Simulation summary

Formula & Symmetry & Case & Theory & Remark & Result \\
\hline
Sc$_{4}$Ir$_{7}$Si$_{6}$ & Im$\bar{3}$m & Ti incorporated on the Sc sublattice, 1/8 substitution & DFT-PBEsol & - & substitution energy 0.74 eV \\
hexagonal-diamond Ge & P63/mmc & (10-10) surface, 10.4 Å film, hydrogen-capped & DFT (LDA) & doubtful: it includes the strain energy of another functional's geometry & excess energy per unit surface area vs. the bulk and free H$_{2}$ molecules 0.284 J/m^2 \\